Computed values

Ti<sub>3</sub>MoSi<sub>4</sub> (Cmc2<sub>1</sub>, No. 36), (1 1 0) face, d<sub>slab</sub> = 11.7 Å / HISS+SOC / work function 4.65 eV
SnSi8C (Cm), (010) surface, 5.6 Å film / PBEsol / work function 4.72 eV
CaPtP (P-6m2), (11-20) surface, 22.1 Å film / HISS / work function 4.10 eV
Ba2SrCa (P4mm), (110) surface, 6.8 Å film / PBEsol / work function 2.46 eV